Relaxed structures from a DFT study of As on In's site near the interface of HfO2 on In-terminated InAs(001)

They can include metastable forms and reference structures, such as a clean host or a free molecule. Learned potentials proposed many of the starting structures, and made any amorphous part.

A periodic cell (As41H2Hf42In47O95), relaxed in r2SCAN:
227
Lattice="12.2171 0 0 0 12.2171 0 -0.5656 0.4822 28.2393" pbc="T T T"
O 0.88 0.721 0.045
In 12.036 2.752 0.245
In 5.895 3.247 0.211
In 8.609 6.878 0.405
In 9.287 11.895 0.448
In 2.854 0.082 0.743
In 2.758 6.519 0.76
As 10.652 7.965 1.607
As 1.209 4.624 1.711
As 7.369 4.888 1.707
As 10.369 1.609 1.848
As 7.351 10.779 1.782
As 4.565 1.653 1.922
As 4.523 8.023 1.876
As 1.297 10.661 2.045
In 2.899 3.228 3.24
In 11.891 6.219 3.193
In 8.849 3.284 3.267
In 9.014 9.28 3.253
In 5.97 0.092 3.442
In 11.996 0.122 3.367
In 5.891 6.319 3.37
In 2.884 9.243 3.537
As 1.358 1.702 4.803
As 10.435 4.729 4.82
As 7.453 1.711 4.888
As 4.348 4.753 4.853
As 1.238 7.646 4.875
As 7.478 7.816 4.86
As 10.439 10.833 4.872
As 4.417 10.834 4.983
In 12.049 3.236 6.316
In 2.838 0.186 6.39
In 8.973 0.17 6.408
In 5.882 3.229 6.371
As 2.821 6.256 6.399
In 8.949 6.261 6.382
In 11.998 9.29 6.354
In 5.962 9.302 6.457
As 4.342 1.728 7.918
As 10.551 1.696 7.882
As 1.304 4.814 7.924
As 7.396 4.768 7.907
As 4.369 7.761 7.936
As 10.477 7.783 7.91
As 1.35 10.799 7.877
As 7.482 10.847 7.984
In 9.004 3.253 9.347
In 5.865 0.165 9.408
In 2.844 3.276 9.45
In -0.184 12.316 9.389
In 5.894 6.281 9.488
In 12.003 6.352 9.504
In 2.876 9.31 9.465
In 8.996 9.27 9.508
As 7.457 1.724 10.811
As 1.281 1.692 10.894
As 4.306 4.835 11.026
As 10.421 4.81 10.963
As 10.652 10.715 10.986
As 4.423 10.816 10.98
As 1.337 7.848 11.067
As 7.416 7.78 11.055
In 8.942 12.264 12.193
In 5.997 3.311 12.33
In 11.926 3.201 12.384
In 2.827 12.374 12.373
In 8.93 6.281 12.62
In 5.962 9.358 12.617
In 2.789 6.336 12.665
In -0.019 9.373 12.784
As 4.502 1.678 13.679
As 10.22 1.697 13.733
As 1.241 4.587 14.029
As 7.74 10.797 13.956
As 7.345 4.7 14.143
As 10.582 7.665 14.185
As 4.293 7.965 14.185
As 1.517 11.085 14.245
In 6.013 12.358 15.12
In 3.095 3.168 15.245
In 11.813 0.44 15.315
In 8.524 2.728 15.505
In 11.524 5.547 15.522
In 5.597 6.109 15.496
In 9.423 9.418 15.759
In 3.231 9.739 15.949
O 11.069 10.805 16.044
O 10.073 4.143 16.134
O 3.913 4.921 16.064
O 5.154 10.82 16.225
O 6.69 1.706 16.445
O 2.731 1.71 16.617
O -0.142 2.013 16.784
H 8.177 9.329 16.948
O 9.427 1.699 17.188
O 1.566 9.264 17.309
O 10.88 8.367 17.566
O 11.786 5.378 17.693
O 5.614 6.35 17.651
O 8.427 6.546 17.657
Hf -0.263 10.128 17.738
Hf 10.708 3.23 17.831
O 4.128 9.064 17.812
Hf 1.454 1.701 18.027
Hf 3.863 5.307 18.072
Hf 5.68 10.375 18.179
Hf 5.839 1.829 18.274
O 4.695 3.376 18.298
O 0.784 11.95 18.286
O 2.275 3.93 18.548
Hf 10.233 6.727 18.502
O 7.529 11.407 18.528
O 4.904 12.3 18.491
O 10.116 10.902 18.615
O 2.288 6.553 18.697
Hf 9.079 0.503 18.803
Hf 7.073 6.814 19.002
O 6.901 8.893 19.013
Hf 2.575 8.686 19.083
O 0.108 3.095 19.206
O 9.746 4.603 19.154
O 7.554 2.04 19.269
Hf 0.762 5.169 19.443
O 10.027 2.132 19.647
O 2.596 1.304 19.681
O 0.459 9.622 19.676
Hf 8.635 9.968 19.725
O 2.894 10.605 19.749
O 9.021 7.788 19.862
O 4.358 5.13 20.048
O 11.753 6.875 19.971
O 7.228 5.08 20.077
Hf 3.468 3.234 20.231
O 4.333 7.923 20.18
O 5.329 10.47 20.241
Hf 8.465 3.512 20.325
O 5.046 1.912 20.42
Hf 1.216 11.507 20.407
Hf 4.231 12.142 20.457
O 11.724 12.532 20.571
O 8.992 11.858 20.747
O 2.136 4.92 20.989
Hf 11.534 2.384 21.107
O 1.835 7.869 21.114
O 10.219 9.544 21.238
Hf -0.063 8.424 21.271
O -0.296 4.55 21.387
Hf 3.458 6.522 21.413
O 6.875 7.312 21.468
Hf 5.611 8.916 21.491
O 7.67 9.775 21.695
O 1.227 2.532 21.823
O 2.641 12.178 21.827
O 5.802 12.362 21.895
O 9.722 3.244 21.991
O 6.97 3.297 22.029
O 8.875 5.861 22.039
Hf 8.872 7.965 22.013
Hf 10.565 11.52 22.085
O 0.397 10.461 22.167
O 3.725 2.932 22.275
Hf 6.899 5.315 22.332
O 4.994 5.623 22.512
Hf 5.504 1.978 22.591
O 10.852 7.452 22.648
O 11.186 1.173 22.71
Hf 10.558 5.106 22.808
O 4.221 8.073 22.769
Hf 1.413 4.478 22.883
Hf 7.15 11.421 23.149
Hf 2.314 1.464 23.222
O 5.582 10.119 23.225
O 2.728 5.892 23.317
O 9.031 12.27 23.414
O 0.083 5.65 23.832
Hf 9.836 1.955 23.983
O 8.599 8.067 23.973
O 10.835 10.629 24.043
O 4.081 1.065 24.088
O 6.692 1.072 24.081
O 11.1 3.521 24.124
O 1.013 0.43 24.347
O 1.88 3.171 24.319
O 6.854 5.357 24.344
Hf 4.526 6.151 24.429
Hf 0.721 10.597 24.37
Hf 4.262 9.266 24.549
O 9.826 5.745 24.676
O 0.382 8.59 24.692
O 2.741 10.588 24.707
Hf 10.589 7.835 24.805
O 8.383 3.036 24.878
O 7.755 10.545 24.953
O 5.759 7.825 25.055
O 3.192 7.66 25.255
O 4.136 4.542 25.418
O 10.635 0.959 25.529
Hf 11.584 4.817 25.715
Hf 7.47 8.595 25.717
Hf 9.607 11.213 25.653
Hf 7 1.833 25.94
Hf 8.254 4.882 25.882
O 9.706 9.143 26.041
O 5.051 10.446 26.044
Hf 3.912 12.261 25.989
Hf 1.351 7.377 26.096
O 1.374 5.345 26.182
Hf 0.342 1.004 26.296
Hf 2.537 3.671 26.291
O 11.527 6.827 26.251
O 0.216 11.11 26.319
O 2.425 1.448 26.487
O 8.214 0.498 26.639
O 0.265 3.127 26.572
O 8.096 6.769 26.603
O 5.277 1.27 26.688
O 6.906 3.649 26.962
O 10.028 4.345 26.961
H 2.9 6.722 27.407
O 1.016 8.454 27.74
O 6.914 8.904 27.657
O 10.08 11.185 27.667
O 3.491 11.481 27.841
O 3.374 4.069 27.989
In -0.413 10.012 28.167
In 5.168 10.107 28.209

A periodic cell (As41H2Hf42In47O95), relaxed in r2SCAN:
227
Lattice="12.2171 0 0 0 12.2171 0 -0.5656 0.4822 28.2393" pbc="T T T"
O 0.888 0.7 0.052
In 5.883 3.233 0.207
In 12.032 2.747 0.251
In 8.557 6.863 0.425
In 9.29 11.892 0.451
In 2.834 0.044 0.768
In 2.746 6.504 0.763
As 10.619 7.961 1.585
As 1.196 4.615 1.718
As 7.306 4.886 1.752
As 4.526 8.027 1.839
As 7.356 10.785 1.797
As 4.569 1.617 1.915
As 10.366 1.604 1.859
As 1.279 10.612 2.077
In 2.907 3.191 3.216
In 11.856 6.233 3.167
In 8.84 3.292 3.275
In 9.011 9.274 3.268
In 11.992 0.107 3.381
In 5.884 6.405 3.411
In 5.981 0.094 3.468
In 2.981 9.279 3.543
As 1.348 1.688 4.803
As 10.439 4.718 4.82
As 1.276 7.654 4.829
As 7.422 1.754 4.914
As 4.279 4.803 4.869
As 7.473 7.86 4.909
As 10.451 10.812 4.895
As 4.471 10.834 5.037
As 1.965 5.407 5.579
In 8.935 0.148 6.41
In 2.822 0.166 6.376
In 11.991 3.163 6.35
In 8.937 6.242 6.368
In 12.024 9.291 6.421
In 5.864 3.271 6.452
In 5.89 9.222 6.596
As 4.201 7.568 7.719
As 10.503 1.646 7.91
As 4.336 1.703 7.92
As 1.297 4.795 7.892
As 7.39 4.81 7.949
As 10.465 7.773 7.907
As 1.395 10.785 7.915
As 7.469 10.833 7.991
In 5.88 0.164 9.422
In 8.997 3.266 9.354
In 5.815 6.417 9.406
In 3.022 9.216 9.371
In -0.168 12.301 9.395
In 2.899 3.295 9.452
In -0.177 6.406 9.505
In 9.002 9.28 9.514
As 7.46 1.736 10.821
As 1.289 1.718 10.87
As 10.454 4.822 10.936
As 4.339 4.878 11.01
As 7.411 7.785 11.039
As 1.391 7.889 11.046
As 10.662 10.715 10.995
As 4.423 10.806 10.965
In 8.952 12.273 12.19
In 5.996 3.333 12.322
In 2.83 12.376 12.346
In 11.938 3.213 12.383
In 8.939 6.288 12.594
In 5.971 9.365 12.61
In 2.789 6.337 12.65
In 0.005 9.371 12.775
As 4.503 1.684 13.66
As 10.23 1.706 13.729
As 1.246 4.598 14.033
As 7.741 10.814 13.953
As 7.355 4.708 14.135
As 10.587 7.671 14.171
As 4.299 7.968 14.178
As 1.526 11.095 14.235
In 6.007 12.369 15.116
In 3.1 3.168 15.238
In 11.822 0.445 15.31
In 8.528 2.734 15.501
In 11.521 5.554 15.519
In 5.602 6.113 15.492
In 9.42 9.438 15.73
In 3.239 9.74 15.942
O 11.074 10.81 16.04
O 10.075 4.146 16.135
O 3.925 4.916 16.064
O 5.159 10.827 16.225
O 6.688 1.714 16.442
O 2.736 1.715 16.617
O -0.139 2.014 16.786
H 8.198 9.325 16.943
O 9.428 1.703 17.187
O 1.573 9.271 17.305
O 10.893 8.365 17.571
O 11.788 5.379 17.693
O 5.618 6.351 17.651
O 8.431 6.545 17.659
Hf -0.262 10.126 17.734
Hf 10.711 3.232 17.831
O 4.133 9.066 17.812
Hf 1.459 1.704 18.027
Hf 3.868 5.307 18.071
Hf 5.683 10.378 18.179
Hf 5.842 1.83 18.274
O 4.699 3.377 18.306
O 0.789 11.954 18.289
O 2.279 3.931 18.549
Hf 10.237 6.729 18.502
O 7.533 11.409 18.527
O 4.908 12.302 18.493
O 10.12 10.903 18.616
O 2.292 6.554 18.695
Hf 9.083 0.504 18.801
Hf 7.076 6.816 19.001
O 6.907 8.894 19.009
Hf 2.579 8.689 19.079
O 0.111 3.098 19.208
O 9.748 4.603 19.156
O 7.556 2.04 19.269
Hf 0.766 5.17 19.441
O 10.03 2.131 19.647
O 2.6 1.307 19.682
O 0.463 9.623 19.674
Hf 8.639 9.97 19.725
O 2.898 10.605 19.751
O 9.024 7.788 19.865
O 4.36 5.134 20.05
O 11.756 6.874 19.973
O 7.231 5.082 20.081
Hf 3.473 3.236 20.232
O 4.335 7.925 20.183
O 5.335 10.471 20.242
Hf 8.467 3.513 20.325
O 5.049 1.912 20.425
Hf 1.219 11.508 20.403
Hf 4.235 12.143 20.459
O 11.726 12.532 20.575
O 8.996 11.859 20.747
O 2.138 4.922 20.991
Hf 11.534 2.385 21.108
O 1.837 7.87 21.115
O 10.221 9.545 21.239
Hf -0.06 8.424 21.269
O -0.296 4.551 21.392
Hf 3.459 6.525 21.415
O 6.876 7.315 21.472
Hf 5.612 8.918 21.493
O 7.672 9.777 21.698
O 1.226 2.533 21.827
O 2.642 12.181 21.828
O 5.804 12.362 21.899
O 9.721 3.244 21.994
O 6.97 3.298 22.034
O 8.876 5.863 22.045
Hf 8.873 7.967 22.015
Hf 10.567 11.52 22.086
O 0.398 10.461 22.168
O 3.726 2.932 22.278
Hf 6.899 5.316 22.333
O 4.994 5.625 22.516
Hf 5.504 1.978 22.594
O 10.854 7.453 22.65
O 11.183 1.175 22.713
Hf 10.558 5.106 22.812
O 4.222 8.075 22.774
Hf 1.413 4.48 22.885
Hf 2.312 1.464 23.223
O 5.582 10.12 23.229
Hf 7.15 11.42 23.154
O 2.728 5.893 23.321
O 9.032 12.266 23.419
O 0.081 5.648 23.838
Hf 9.835 1.953 23.987
O 8.602 8.064 23.978
O 10.836 10.624 24.045
O 4.081 1.066 24.09
O 6.691 1.07 24.088
O 11.095 3.521 24.132
O 1.01 0.427 24.347
O 1.877 3.173 24.32
O 6.853 5.356 24.348
Hf 4.528 6.152 24.433
Hf 0.723 10.594 24.368
Hf 4.265 9.268 24.553
O 9.824 5.746 24.684
O 0.387 8.588 24.694
O 2.742 10.589 24.708
Hf 10.594 7.835 24.804
O 8.381 3.033 24.886
O 7.756 10.54 24.959
O 5.763 7.827 25.059
O 3.195 7.66 25.261
O 4.135 4.545 25.428
O 10.635 0.956 25.532
Hf 11.581 4.814 25.721
Hf 7.476 8.59 25.723
Hf 9.608 11.21 25.653
Hf 7.001 1.831 25.946
Hf 8.252 4.881 25.886
O 9.71 9.139 26.046
O 5.051 10.457 26.045
Hf 3.91 12.268 25.99
Hf 1.354 7.371 26.097
O 1.37 5.339 26.186
Hf 0.343 0.999 26.298
Hf 2.534 3.667 26.293
O 11.528 6.825 26.253
O 0.217 11.104 26.32
O 2.422 1.449 26.476
O 8.212 0.494 26.645
O 0.259 3.119 26.581
O 8.08 6.76 26.623
O 5.272 1.279 26.696
O 6.906 3.648 26.974
O 10.025 4.343 26.968
H 2.897 6.716 27.412
O 1.014 8.447 27.742
O 6.909 8.909 27.66
O 10.084 11.185 27.67
O 3.484 11.482 27.843
O 3.361 4.06 27.998
In -0.416 10 28.161
In 5.177 10.125 28.207

A periodic cell (As41H2Hf42In47O95), relaxed in r2SCAN:
227
Lattice="12.2171 0 0 0 12.2171 0 -0.5656 0.4822 28.2393" pbc="T T T"
O 0.927 0.698 0.059
In 5.908 3.226 0.211
In 12.09 2.75 0.27
In 8.628 6.868 0.421
In 9.304 11.894 0.445
In 2.862 0.049 0.799
In 2.766 6.538 0.767
As 10.692 7.943 1.637
As 1.274 4.604 1.732
As 7.379 4.873 1.699
As 10.398 1.603 1.841
As 7.369 10.774 1.776
As 4.568 1.656 1.93
As 4.582 7.987 1.877
As 1.297 10.605 2.085
In 8.863 3.277 3.248
In 11.927 6.155 3.206
In 9.016 9.264 3.249
In 3.04 3.32 3.32
In 6.007 0.112 3.424
In 12.02 0.125 3.373
In 5.84 6.185 3.41
In 2.988 9.246 3.537
As 1.397 1.724 4.76
As 10.41 4.743 4.826
As 7.464 7.776 4.808
As 7.44 1.751 4.887
As 1.31 7.663 4.91
As 10.399 10.875 4.854
As 4.149 4.99 5.005
As 4.425 10.897 4.982
In 12.047 3.227 6.245
In 5.78 3.347 6.215
In 11.966 9.344 6.321
In 2.813 0.221 6.409
In 8.935 0.198 6.415
In 8.93 6.294 6.4
In 5.957 9.292 6.36
As 1.979 7.083 7.233
As 10.551 1.72 7.872
As 4.373 1.77 7.867
As 7.369 4.741 7.857
As 1.287 4.803 7.914
As 4.319 7.735 7.858
As 10.485 7.797 7.908
As 1.34 10.817 7.878
As 7.44 10.826 7.963
In 8.97 3.255 9.32
In 5.848 0.185 9.37
In 2.89 3.275 9.437
In 5.863 6.221 9.438
In 12.02 12.33 9.38
In 11.952 6.31 9.536
In 2.89 9.33 9.468
In 8.982 9.273 9.488
As 7.441 1.721 10.797
As 1.264 1.729 10.869
As 4.287 4.847 11.04
As 10.352 4.796 10.982
As 7.357 7.786 11
As 10.631 10.724 10.972
As 4.415 10.856 10.976
As 1.315 7.856 11.051
In 8.92 12.264 12.185
In 5.984 3.308 12.32
In 11.901 3.212 12.387
In 2.8 12.399 12.364
In 8.867 6.297 12.607
In 5.943 9.37 12.601
In 2.753 6.361 12.668
In -0.038 9.378 12.77
As 4.489 1.682 13.677
As 10.206 1.689 13.73
As 7.73 10.79 13.949
As 1.224 4.594 14.028
As 7.322 4.696 14.141
As 10.55 7.664 14.161
As 4.283 7.972 14.179
As 1.501 11.088 14.232
In 6.004 12.357 15.114
In 3.083 3.175 15.243
In 11.801 0.439 15.316
In 8.517 2.724 15.505
In 11.499 5.55 15.514
In 5.582 6.112 15.494
In 9.426 9.405 15.77
In 3.228 9.742 15.948
O 11.065 10.801 16.044
O 10.059 4.14 16.134
O 3.9 4.926 16.063
O 5.147 10.823 16.225
O 6.687 1.704 16.439
O 2.723 1.712 16.611
O -0.147 2.011 16.782
H 8.161 9.336 16.94
O 9.425 1.695 17.189
O 1.567 9.266 17.306
O 5.613 6.347 17.649
O 10.877 8.365 17.557
O 11.782 5.376 17.686
O 8.428 6.547 17.655
Hf -0.262 10.129 17.739
Hf 10.704 3.229 17.831
O 4.129 9.061 17.811
Hf 1.451 1.7 18.026
Hf 3.862 5.303 18.074
Hf 5.68 10.373 18.18
Hf 5.84 1.827 18.275
O 4.694 3.372 18.295
O 0.782 11.949 18.282
O 2.274 3.927 18.549
Hf 10.233 6.726 18.502
O 7.53 11.406 18.532
O 4.907 12.297 18.491
O 10.116 10.898 18.617
O 2.289 6.551 18.695
Hf 9.08 0.501 18.807
Hf 7.073 6.812 19
O 6.903 8.891 19.013
Hf 2.578 8.684 19.083
O 0.107 3.094 19.202
O 9.747 4.604 19.154
O 7.555 2.04 19.268
Hf 0.762 5.167 19.441
O 10.029 2.131 19.646
O 2.596 1.299 19.677
O 0.461 9.619 19.673
Hf 8.636 9.967 19.73
O 2.895 10.603 19.747
O 9.023 7.787 19.862
O 4.358 5.124 20.048
O 11.757 6.875 19.967
O 7.231 5.08 20.076
Hf 3.465 3.229 20.234
O 4.337 7.921 20.182
O 5.331 10.466 20.242
Hf 8.467 3.511 20.328
O 5.046 1.909 20.42
Hf 1.22 11.506 20.407
Hf 4.235 12.139 20.458
O 11.726 12.529 20.569
O 8.996 11.857 20.752
O 2.136 4.921 20.987
Hf 11.537 2.382 21.107
O 1.84 7.869 21.114
O 10.222 9.542 21.24
Hf -0.058 8.423 21.271
O -0.293 4.548 21.385
Hf 3.462 6.519 21.415
O 6.879 7.311 21.473
Hf 5.615 8.913 21.495
O 7.673 9.773 21.698
O 1.233 2.53 21.82
O 2.645 12.178 21.826
O 5.809 12.359 21.892
O 9.727 3.241 21.992
O 6.973 3.295 22.029
O 8.881 5.857 22.038
Hf 8.876 7.962 22.016
Hf 10.571 11.516 22.088
O 0.403 10.458 22.165
O 3.729 2.93 22.275
Hf 6.904 5.312 22.336
O 4.999 5.62 22.51
Hf 5.507 1.973 22.592
O 10.858 7.448 22.646
O 11.191 1.171 22.709
Hf 10.562 5.101 22.809
O 4.229 8.069 22.774
Hf 1.416 4.478 22.883
Hf 2.318 1.462 23.227
O 5.587 10.119 23.23
Hf 7.156 11.418 23.153
O 2.733 5.89 23.316
O 9.041 12.263 23.423
O 0.087 5.648 23.833
Hf 9.853 1.947 23.995
O 8.609 8.062 23.977
O 10.846 10.623 24.045
O 4.089 1.061 24.084
O 6.698 1.067 24.08
O 11.112 3.516 24.126
O 1.015 0.422 24.346
O 1.879 3.17 24.316
O 6.858 5.357 24.346
Hf 4.537 6.149 24.428
Hf 0.732 10.59 24.373
Hf 4.273 9.263 24.558
O 9.833 5.74 24.676
O 0.392 8.583 24.691
O 2.752 10.586 24.711
Hf 10.601 7.828 24.805
O 8.393 3.032 24.875
O 7.763 10.537 24.957
O 5.77 7.823 25.064
O 3.201 7.654 25.257
O 4.144 4.536 25.409
O 10.653 0.95 25.536
Hf 11.589 4.808 25.72
Hf 7.484 8.587 25.727
Hf 9.618 11.205 25.653
Hf 7.013 1.827 25.938
Hf 8.266 4.876 25.889
O 9.72 9.136 26.044
Hf 3.92 12.261 25.998
Hf 1.361 7.366 26.097
O 5.055 10.438 26.059
O 1.379 5.334 26.184
Hf 0.364 0.994 26.305
Hf 2.55 3.666 26.287
O 11.536 6.82 26.252
O 0.232 11.101 26.323
O 2.437 1.451 26.457
O 8.229 0.493 26.637
O 0.269 3.115 26.584
O 8.111 6.762 26.614
O 5.289 1.267 26.689
O 6.917 3.64 26.957
O 10.032 4.345 26.96
H 2.899 6.717 27.413
O 1.023 8.453 27.736
O 6.942 8.9 27.669
O 10.095 11.177 27.671
O 3.495 11.49 27.852
O 3.391 4.059 27.981
In -0.403 10.003 28.169
In 5.175 10.095 28.217

A periodic cell (As41H2Hf42In47O95, charge -1, net moment 1 μB), relaxed in r2SCAN:
227
Lattice="12.2171 0 0 0 12.2171 0 -0.5656 0.4822 28.2393" pbc="T T T"
O 0.89 0.72 0.048
In 5.888 3.241 0.211
In 12.044 2.748 0.252
In 8.596 6.875 0.407
In 9.285 11.894 0.444
In 2.852 0.068 0.759
In 2.761 6.509 0.755
As 10.644 7.962 1.592
As 1.208 4.622 1.708
As 7.355 4.888 1.7
As 10.366 1.606 1.839
As 7.348 10.78 1.776
As 4.565 1.645 1.92
As 4.52 8.017 1.87
As 1.289 10.645 2.041
In 2.895 3.218 3.237
In 11.876 6.215 3.181
In 9.01 9.277 3.247
In 8.841 3.282 3.254
In 5.967 0.084 3.446
In 11.992 0.115 3.36
In 5.885 6.317 3.373
In 2.876 9.228 3.536
As 1.357 1.69 4.788
As 4.343 4.741 4.845
As 10.426 4.725 4.801
As 7.452 1.711 4.876
As 1.217 7.635 4.857
As 7.476 7.814 4.85
As 10.434 10.832 4.863
As 4.411 10.819 4.971
In 12.054 3.239 6.294
In 11.994 9.287 6.348
In 2.84 0.177 6.381
In 8.974 0.176 6.404
In 5.885 3.226 6.372
As 2.823 6.26 6.376
In 8.951 6.26 6.374
In 5.961 9.299 6.456
As 4.344 1.718 7.902
As 10.56 1.705 7.865
As 1.319 4.813 7.889
As 7.4 4.77 7.898
As 4.382 7.76 7.94
As 10.475 7.78 7.9
As 1.355 10.792 7.865
As 7.479 10.851 7.967
In 9.014 3.259 9.339
In 5.871 0.166 9.399
In 2.858 3.281 9.432
In -0.178 12.318 9.375
In 5.904 6.284 9.493
In 12.023 6.354 9.483
In 2.884 9.305 9.464
In 8.996 9.279 9.494
As 7.463 1.729 10.797
As 1.289 1.698 10.876
As 10.437 4.816 10.947
As 4.317 4.828 11.018
As 7.429 7.786 11.049
As 10.658 10.716 10.966
As 4.425 10.825 10.974
As 1.339 7.849 11.061
In 8.971 12.286 12.167
In 6.019 3.324 12.327
In 11.937 3.205 12.377
In 2.826 12.379 12.371
In 8.943 6.283 12.618
In 5.95 9.343 12.606
In 2.799 6.337 12.656
In -0.013 9.383 12.779
As 4.508 1.69 13.667
As 10.231 1.705 13.735
As 7.727 10.825 13.912
As 1.238 4.601 14.029
As 7.356 4.702 14.151
As 10.585 7.68 14.187
As 4.291 7.968 14.196
As 1.527 11.089 14.254
In 6.012 12.372 15.117
In 3.09 3.171 15.233
In 11.832 0.448 15.308
In 8.521 2.719 15.503
In 11.509 5.548 15.525
In 5.6 6.109 15.499
In 9.383 9.49 15.672
In 3.242 9.755 15.948
O 3.914 4.915 16.076
O 11.059 10.82 16.05
O 10.061 4.14 16.151
O 5.195 10.822 16.234
O 6.68 1.698 16.464
O 2.737 1.72 16.622
O -0.141 2.024 16.793
H 8.231 9.343 16.951
O 9.428 1.69 17.199
O 1.563 9.267 17.32
O 10.905 8.359 17.601
O 11.783 5.371 17.709
O 5.609 6.349 17.668
O 8.428 6.542 17.667
Hf -0.275 10.118 17.732
Hf 10.704 3.227 17.837
O 4.127 9.075 17.82
Hf 1.456 1.706 18.027
Hf 3.864 5.302 18.076
Hf 5.686 10.375 18.181
Hf 5.835 1.825 18.285
O 4.693 3.373 18.316
O 0.787 11.956 18.295
Hf 10.236 6.726 18.506
O 7.531 11.407 18.544
O 4.9 12.295 18.502
O 2.272 3.926 18.559
O 10.12 10.906 18.633
O 2.289 6.55 18.705
Hf 9.08 0.503 18.812
Hf 7.072 6.812 19.007
O 6.907 8.89 19.013
Hf 2.57 8.688 19.079
O 0.105 3.093 19.218
O 9.743 4.598 19.169
O 7.55 2.036 19.281
Hf 0.758 5.166 19.446
O 2.592 1.298 19.687
O 10.023 2.128 19.66
O 0.456 9.629 19.681
Hf 8.639 9.965 19.727
O 2.895 10.598 19.765
O 9.023 7.786 19.871
O 11.753 6.869 19.986
O 4.353 5.125 20.06
O 7.223 5.078 20.086
Hf 3.462 3.233 20.241
O 4.336 7.918 20.184
Hf 8.463 3.51 20.332
O 5.332 10.467 20.25
O 5.038 1.908 20.435
Hf 1.215 11.515 20.396
Hf 4.23 12.135 20.465
O 11.717 12.532 20.58
O 8.986 11.855 20.766
O 2.132 4.922 20.997
Hf 11.531 2.385 21.113
O 1.835 7.872 21.119
O 10.219 9.545 21.246
Hf -0.062 8.427 21.27
O -0.298 4.547 21.397
Hf 3.453 6.523 21.414
O 6.875 7.311 21.473
Hf 5.609 8.913 21.493
O 7.669 9.77 21.699
O 1.228 2.532 21.826
O 2.639 12.181 21.833
O 5.805 12.359 21.897
O 9.718 3.243 22.002
O 6.965 3.297 22.038
O 8.872 5.859 22.046
Hf 8.871 7.964 22.015
Hf 10.568 11.52 22.09
O 0.396 10.464 22.173
O 3.723 2.938 22.286
Hf 6.895 5.315 22.334
O 4.991 5.629 22.517
Hf 5.5 1.975 22.595
O 11.187 1.175 22.718
O 10.851 7.452 22.653
Hf 10.556 5.107 22.813
O 4.216 8.077 22.773
Hf 1.41 4.479 22.889
Hf 7.156 11.418 23.14
Hf 2.312 1.464 23.225
O 5.584 10.12 23.229
O 2.725 5.894 23.323
O 9.035 12.268 23.43
O 0.081 5.653 23.839
Hf 9.838 1.956 23.989
O 8.598 8.065 23.977
O 10.836 10.625 24.047
O 4.081 1.063 24.088
O 6.693 1.071 24.08
O 11.1 3.523 24.131
O 1.011 0.428 24.349
O 1.876 3.172 24.322
O 6.849 5.356 24.348
Hf 4.524 6.152 24.433
Hf 0.722 10.596 24.367
Hf 4.263 9.268 24.55
O 9.824 5.746 24.68
O 0.382 8.589 24.691
O 2.742 10.59 24.707
Hf 10.588 7.835 24.806
O 8.382 3.038 24.879
O 7.753 10.543 24.951
O 5.758 7.825 25.056
O 3.192 7.663 25.258
O 4.132 4.543 25.422
O 10.638 0.96 25.535
Hf 9.604 11.214 25.648
Hf 11.579 4.817 25.721
Hf 7.47 8.596 25.718
Hf 6.998 1.832 25.937
Hf 8.25 4.882 25.885
O 9.704 9.143 26.042
O 5.05 10.447 26.045
Hf 3.911 12.261 25.991
Hf 1.351 7.373 26.095
O 1.369 5.342 26.186
Hf 0.344 0.999 26.3
Hf 2.532 3.669 26.293
O 11.524 6.828 26.254
O 0.219 11.108 26.319
O 2.425 1.45 26.478
O 8.211 0.498 26.634
O 0.261 3.124 26.573
O 8.091 6.768 26.603
O 5.275 1.27 26.688
O 6.902 3.647 26.96
O 10.022 4.347 26.963
H 2.899 6.716 27.4
O 1.017 8.45 27.736
O 6.911 8.905 27.654
O 10.079 11.188 27.662
O 3.485 11.48 27.839
O 3.367 4.068 27.991
In -0.419 10.003 28.164
In 5.164 10.104 28.212
